Computed values

RPBE//r2SCAN+rVV10 gives the reaction 2 N(surface) + 3 H2O(g) → 3 O(surface) + 2 NH3(g) on rearranged form of bare β-Si3N4(0001), after replacing 2 N by 3 O at 1.3 places per nm² (A = 1.50 nm² per surface cell) (remark: not checked against measurements; a rebuilt layer, which a real surface needn't reach; its edge-sharing tetrahedra may be unusually reactive) an avg. reaction energy, zero to current coverage of -4.41 eV and an average reaction energy from 0.7 per nm² to this coverage of -4.71 eV.

HSE06//r2SCAN+rVV10 gives the reaction H(surface) + HBr(g) → Br(surface) + H2(g) on Si(111), H-capped at every top Si atom, with Br in place of 7.8 H per nm² (A = 1.15 nm² per surface cell) (remark: r2SCAN+rVV10 missed its lab check on metals) an avg. reaction energy, zero to current coverage of -0.57 eV and an average reaction energy from 5.2 per nm² to this coverage of -0.43 eV.

r2SCAN+rVV10 gives the reaction HCl(g) → HCl(surface, split or whole) on originally bare (10-10) face of wurtzite-type ZnO after uptake of 3.0 HCl molecules per square nanometer (A = 1.34 nm² per surface cell) (remark: not checked against measurements) an avg. reaction energy, zero to current coverage of -2.31 eV and an average reaction energy from 1.5 per nm² to this coverage of -2.28 eV.

rev-vdW-DF2//r2SCAN+rVV10 gives the reaction O(surface) + F2(g) → 2 F(surface) + 1/2 O2(g) on initially clean anatase TiO<sub>2</sub>(101) after substitution of 0.9 O atoms per nm², each by 2 F (A = 1.16 nm² per surface cell) (remark: not checked against measurements) an avg. reaction energy, zero to current coverage of -4.30 eV.

RPBE//r2SCAN+rVV10 gives the reaction 1/2 Cl2(g) → Cl(surface) on Cl-covered Mo(100) at a coverage of 20.2 Cl atoms/nm², starting from the clean surface (A = 0.79 nm² per surface cell) (remark: r2SCAN+rVV10 missed its lab check; a rebuilt layer, which a real surface needn't reach; its electronic state is in doubt; r2SCAN+rVV10's magnetism here may be an artefact) an avg. reaction energy, zero to current coverage of -1.42 eV and an average reaction energy from 15.2 per nm² to this coverage of -0.53 eV.

HSE06//r2SCAN+rVV10 gives the reaction HCl(g) → HCl(surface, split or whole) on aminated m-HfO<sub>2</sub>(001) (initially 3.8 μ-NH<sub>2</sub> nm⁻² and 3.8 μ-OH nm⁻²) at an adsorbed HCl coverage of 1.9 nm⁻² (A = 1.05 nm² per surface cell) (remark: not checked against measurements; a rebuilt layer, which a real surface needn't reach; the starting surface has a lower form) an avg. reaction energy, zero to current coverage of -1.66 eV and an average reaction energy from 0.9 per nm² to this coverage of -1.59 eV.

RPBE//r2SCAN+rVV10 predicts that the reaction 1/2 Cl2(g) → Cl(surface) on initially bare Ag(100), after adsorbing 6.0 Cl per nm² (1.33 nm² cell) (remark: r2SCAN+rVV10 missed its lab check) has an avg. reaction energy, zero to current coverage of -1.33 eV and an average reaction energy from 3.0 per nm² to this coverage of -1.28 eV.

r2SCAN+rVV10 predicts that the reaction OH(surface) + HF(g) → F(surface) + H2O(g) on OH-covered am-Al<sub>2</sub>O<sub>3</sub> in a rearranged geometry, with 5.4 × 10¹⁴ OH/cm² replaced by F (A = 1.11 nm² per surface cell) (remark: not checked against measurements; a rebuilt layer, which a real surface needn't reach; one patch of a glass that a learned potential made) has an avg. reaction energy, zero to current coverage of -0.44 eV and an average reaction energy from 3.6 per nm² to this coverage of -0.24 eV.

HSE06//r2SCAN+rVV10 predicts that the reaction OH(surface) + 1/2 Br2(g) → Br(surface) + 1/2 O2(g) + 1/2 H2(g) on Br-substituted hydroxylated β-Ga<sub>2</sub>O<sub>3</sub>(010) (5.8 OH/nm² replaced, out of 5.8 terminal and 5.8 bridging OH/nm²) (A = 1.37 nm² per surface cell) (remark: not checked against measurements) has an avg. reaction energy, zero to current coverage of 1.65 eV.

rev-vdW-DF2//r2SCAN+rVV10 predicts that the reaction H(g) → H(surface) on single-layer MoS<sub>2</sub> with 11.5 adsorbed H atoms per nm² (A = 1.40 nm² per surface cell) (remark: not checked against measurements; a rebuilt layer, which a real surface needn't reach) has an avg. reaction energy, zero to current coverage of -1.58 eV.

rev-vdW-DF2//r2SCAN+rVV10 predicts that the reaction 1/2 H2(g) → H(surface) on H-covered Al(111) at a coverage of 21.8 H atoms/nm², starting from the clean surface (A = 0.83 nm² per surface cell) (remark: r2SCAN+rVV10 missed its lab check; a rebuilt layer, which a real surface needn't reach) has an avg. reaction energy, zero to current coverage of 0.06 eV and an average reaction energy from 14.5 per nm² to this coverage of 0.03 eV.

rev-vdW-DF2//r2SCAN+rVV10 gives the reaction F(g) → F(surface) on initially bare AlN(10-10), after adsorbing 2.2 F per nm² (0.93 nm² cell) (remark: not checked against measurements) an avg. reaction energy, zero to current coverage of -4.87 eV.

rev-vdW-DF2//r2SCAN+rVV10 gives the reaction OH(surface) + 1/2 F2(g) → F(surface) + 1/2 O2(g) + 1/2 H2(g) on OH-covered m-ZrO<sub>2</sub>(-111) with 4.5 nm⁻² bridge-bonded OH, after one-for-one F-for-OH exchange of 4.5 OH nm⁻² (A = 1.33 nm² per surface cell) (remark: not checked against measurements) an avg. reaction energy, zero to current coverage of -0.74 eV.

RPBE//r2SCAN+rVV10 predicts that the reaction HF(g) → HF(surface, split or whole) on hydroxylated (111) face of MgO carrying 13.1 bridge-bonded OH groups per square nanometer, onto which 8.7 HF per square nanometer have been adsorbed (A = 0.92 nm² per surface cell) (remark: not checked against measurements; a rebuilt layer, which a real surface needn't reach) has an avg. reaction energy, zero to current coverage of -1.29 eV and an average reaction energy from 6.6 per nm² to this coverage of -1.39 eV.

r2SCAN+rVV10 predicts that the reaction H2O(g) → O(surface) + H2(g) on 4H-SiC(0001), with one H on each top Si atom, after adsorbing 2.0 O per nm² (0.98 nm² cell) (remark: this method missed its lab check on metals; a rebuilt layer, which a real surface needn't reach; on the hexagonally stacked one of this polytype's two terraces) has an avg. reaction energy, zero to current coverage of -1.06 eV.

RPBE//r2SCAN+rVV10 gives the reaction HF(g) → F(surface) + 1/2 H2(g) on F-covered Ge(100) at 12.5 F atoms/nm², starting from the clean p(2×2) buckled-dimer surface (A = 1.28 nm² per surface cell) (remark: r2SCAN+rVV10 missed its lab check on metals; a rebuilt layer, which a real surface needn't reach) an avg. reaction energy, zero to current coverage of -0.35 eV.